Simulation summary

Pt(111) with adsorbed CCHCHCHCCHCHC was studied in rev-vdW-DF2, where its shortest adsorbate-to-substrate C–Pt bond distance equals 1.95 Å and its r_max(C–C), adsorbate-internal bonds equals 1.48 Å.